DFT results

Cu2MgO4 [I41/a, No. 88], at a temperature of 300 K / r²SCAN / median free path (heat carriers) 26 nm / median speed (heat carriers) 3.5 km/s / median lifetime (heat carriers) 5.9 ps
Al2Se2S [I41md, No. 109], at a temperature of 300 K / r²SCAN+rVV10 / median free path (heat carriers) 75 nm / median speed (heat carriers) 2.4 km/s / median lifetime (heat carriers) 30 ps
Mg2MoO4 [P4122, No. 91] / r²SCAN+U / rms displacement at 298 K (Mg, c) 0.075 Å / rms displacement at 298 K (Mg, perpendicular to c) 0.071 Å / rms displacement at 298 K (Mo, c) 0.058 Å / rms displacement at 298 K (Mo, perpendicular to c) 0.061 Å / rms displacement at 298 K (O, c) 0.074 Å / rms displacement at 298 K (O, perpendicular to c) 0.072 Å
MgIn2GeN4 [I-42m, No. 121], p-type carriers / HSE06+SOC / Seebeck coefficient at 600 K (doping 1e+18 per cm³) 717 μV/K / Seebeck coefficient at 600 K (doping 1e+19 per cm³) 519 μV/K / Seebeck coefficient at 600 K (doping 1e+20 per cm³) 327 μV/K / Seebeck coefficient at 600 K (doping 1e+21 per cm³) 168 μV/K